| crystal | symmetry | system | method | average DOS within approximately ±0.4 eV of the Fermi level [states/eV per atom] |
|---|---|---|---|---|
| TiCo2Ni3Al4 | P4mm | Pb substituting for Al (site 3 of 4), 1 in 16 | HSE06 hybrid DFT | 0.387 |